DFT (r2SCAN) predicts that Co2InSn (331) (space group Fm-3m) has a work function of 4.42 eV. DFT (r2SCAN) predicts that BaPd2Zn2 (space group Fddd) has a bulk modulus of 49 GPa. DFT (r2SCAN) predicts that Ti3Ga2C2 (space group R-3m) has a volume of 13.3 Å³ per atom. r2SCAN+rVV10 predicts that Cu4ZrS4 (space group I-42m) has a shear modulus of 36 GPa and a Young's modulus of 94 GPa. r2SCAN+rVV10 predicts that Nb3Au2 (space group I4/mmm) has a shear modulus of 64 GPa and a Young's modulus of 174 GPa. When Ca (Fm-3m) is measured, the work function is 2.87 eV (photoelectric). r2SCAN+rVV10 gives fcc Ca (111) a work function of 3.12 eV. DFT (r2SCAN) gives SmCuSn (space group P6_3mc) (remark: 4f moments left out) a net magnetic moment of 0.00 μB per atom. DFT (r2SCAN) predicts that Nb5Sn (space group Cmmm) has a volume of 18.5 Å³ per atom. an optimally tuned hybrid (PBE-based) gives Tl3AsO4 (space group P6_3) a tuned share of exact exchange at short range of 23.4 % and a spread of the Wannier function that it's tuned on of 5.82 Å². DFT (r2SCAN) gives the (110) surface of Ti3Zn3N (space group Fd-3m) a surface energy of 2.04 J/m². r2SCAN+rVV10 predicts that Sc5SiTe4 (space group I4/m) has a volume of 24.4 Å³ per atom. r2SCAN+rVV10 predicts that ordered Mg0.6Cd0.4Te (space group R3m) has a density of 4.58 g/cm³, an energy above competing phases of 2 meV/atom and a cohesive energy of 2.89 eV/atom.